{"formula": "IrSc3", "sg": "Cmcm, no. 63", "xc": "r²SCAN", "resistivity times mean free path along worst axis [×10⁻¹⁶ Ω m²]": 46.9}
{"formula": "YPtZn11", "sg": "C2/m", "xc": "r²SCAN", "width of hyperbolic range [eV]": 0.00, "mean interband ε2 from 800 to 2500 nm": 49}
{"formula": "Au2PdNi", "sg": "P4/mmm, no. 123", "xc": "r²SCAN", "states at the Fermi level [per eV per atom]": 0.69}
{"formula": "BaY4In5", "sg": "P4/mmm", "xc": "r²SCAN", "shear modulus [GPa]": 20.2, "Young's modulus [GPa]": 53.5, "Poisson ratio": 0.32, "density [g/cm³]": 6.20, "hydrostatic bulk modulus [GPa]": 50.6, "universal anisotropy index": 7.1}
{"formula": "Mn5LaSr4O15", "sg": "C2/m, no. 12", "xc": "r2SCAN+U", "bulk over shear modulus": 1.50, "longitudinal sound speed [km/s]": 7.61, "transverse sound speed [km/s]": 4.52, "mean sound speed [km/s]": 5.00, "Debye temperature [K]": 666, "minimum lattice thermal conductivity [W/(m K)]": 1.9}
{"formula": "Ga2Zn3La", "sg": "C2/m, no. 12", "xc": "r²SCAN", "plasma frequency [eV]": 3.73, "rms Fermi velocity [×10⁵ m/s]": 6.76, "resistivity times mean free path [×10⁻¹⁶ Ω m²]": 25.0, "lowest plasma frequency [eV]": 3.27, "highest plasma frequency [eV]": 3.98, "resistivity times mean free path along best axis [×10⁻¹⁶ Ω m²]": 22.6}
{"formula": "Ta5Nb5Rh2", "sg": "C2/m", "xc": "r²SCAN", "reflectance (450 nm) [%]": 57, "reflectance (550 nm) [%]": 63, "reflectance (633 nm) [%]": 67, "reflectance (650 nm) [%]": 68}
{"formula": "La6Co2Rh", "sg": "P-31m", "xc": "r2SCAN+rVV10", "mean Bader basin volume (La) [Å³]": 33.7, "mean Bader basin volume (Co) [Å³]": 24.4, "mean Bader basin volume (Rh) [Å³]": 30.5}